DFT results

- monoclinic HfO2 (P21/c), vacancy of Hf, net spin 1 μB at charge -1 and 0 μB at charge -2, in a metastable form at charge -2: HISS (remark: one charge is never the lowest (negative U); such values missed their lab check) vertical emission energy for radiative electron capture at charge state -1 1.49 eV, E_opt (vertical), electron photoionization to the conduction band from charge -2 5.49 eV